{"formula": "PbAc2Br8", "sg": "C2/m", "xc": "r2SCAN+rVV10", "average electron effective mass [m_e]": 1.40}
{"formula": "B4FKO6", "sg": "Cc, #9", "xc": "DFT-r2SCAN", "average electron effective mass [m_e]": 0.64}
{"formula": "Cl9Rb3Ru2", "sg": "P6_3/mmc, #194", "xc": "r2SCAN+rVV10", "average electron effective mass [m_e]": 6.80}
{"formula": "C12H10N10Zn", "sg": "P-1", "xc": "r2SCAN+rVV10", "average electron effective mass [m_e]": 6.80}
{"formula": "InPS4", "sg": "P21/c", "xc": "r2SCAN+rVV10", "average electron effective mass [m_e]": 0.75}
{"formula": "MnO6PbTl2", "sg": "R3, #146", "xc": "DFT-r2SCAN", "average electron effective mass [m_e]": 0.72}
{"formula": "Ga2HgI8Rb", "sg": "P-3, #147", "xc": "r2SCAN+rVV10", "average electron effective mass [m_e]": 0.49}
{"formula": "AlMg14NiO16", "sg": "Pmmm, #47", "xc": "r2SCAN+U", "average electron effective mass [m_e]": 0.39}
{"formula": "BiInMn2O6", "sg": "R3, #146", "xc": "r2SCAN+U", "average electron effective mass [m_e]": 1.30}
{"formula": "Br8Mn2RbTl", "sg": "P-3, #147", "xc": "r2SCAN+U+rVV10", "average electron effective mass [m_e]": 0.63}
{"formula": "Au4BrCl3", "sg": "Cmm2, #35", "xc": "r2SCAN+rVV10", "average electron effective mass [m_e]": 1.10}
{"formula": "BaCeCs2O4", "sg": "P2/m, #10", "xc": "DFT-r2SCAN", "average electron effective mass [m_e]": 39.00}
{"formula": "cesium zinc borate fluoride (CsZn2(BO3)F2)", "sg": "R32, #155", "xc": "DFT-r2SCAN", "average electron effective mass [m_e]": 0.54}
{"formula": "Na3Gd2(BO3)3", "sg": "Amm2", "xc": "DFT-r2SCAN", "average electron effective mass [m_e]": 1.50}
{"formula": "C16H12N2O8Zn", "sg": "Fdd2, #43", "xc": "r2SCAN+rVV10", "average electron effective mass [m_e]": 8.00}
{"formula": "Fe2Li6O7", "sg": "P-1, #2", "xc": "r2SCAN+U", "average electron effective mass [m_e]": 3.20}
{"formula": "Br8Ga2LiRb", "sg": "R-3, #148", "xc": "r2SCAN+rVV10", "average electron effective mass [m_e]": 0.53}
{"formula": "MgIn2F8", "sg": "C2/m", "xc": "DFT-r2SCAN", "average electron effective mass [m_e]": 0.52}
{"formula": "HgO8PuV2", "sg": "C2/m, #12", "xc": "DFT-r2SCAN", "average electron effective mass [m_e]": 24.00}
{"formula": "AlBaIO6", "sg": "P312, #149", "xc": "DFT-r2SCAN", "average electron effective mass [m_e]": 0.68}
{"formula": "BaBr6CaNa2", "sg": "R3, #146", "xc": "r2SCAN+rVV10", "average electron effective mass [m_e]": 0.38}
{"formula": "AsBr5Sr4", "sg": "C2/m, #12", "xc": "r2SCAN+rVV10", "average electron effective mass [m_e]": 0.51}
{"formula": "Li10PbSi2O10", "sg": "C2/m", "xc": "DFT-r2SCAN", "average electron effective mass [m_e]": 1.40}
{"formula": "F5H8N", "sg": "I4_1/a, #88", "xc": "r2SCAN+rVV10", "average electron effective mass [m_e]": 0.62}
{"formula": "CuS5Sb2Sc", "sg": "Cmc2_1, #36", "xc": "r2SCAN+rVV10", "average electron effective mass [m_e]": 0.40}
{"formula": "GaInS2", "sg": "I4/mcm, #140", "xc": "DFT-r2SCAN", "average electron effective mass [m_e]": 0.25}
{"formula": "AgBrCl4Sn2", "sg": "C2/m, #12", "xc": "r2SCAN+rVV10", "average electron effective mass [m_e]": 0.59}
{"formula": "Na6O4Zn", "sg": "P6_3mc, #186", "xc": "DFT-r2SCAN", "average electron effective mass [m_e]": 0.35}
{"formula": "C12H10Cl2N6O8", "sg": "P-1, #2", "xc": "r2SCAN+rVV10", "average electron effective mass [m_e]": 4.20}
{"formula": "LiS2Y", "sg": "R-3m, #166", "xc": "DFT-r2SCAN", "average electron effective mass [m_e]": 0.49}
{"formula": "CsK2NpO4", "sg": "C2/m, #12", "xc": "DFT-r2SCAN", "average electron effective mass [m_e]": 1.20}
{"formula": "Na3PuTe6Y2", "sg": "C2/m, #12", "xc": "r2SCAN+rVV10", "average electron effective mass [m_e]": 13.00}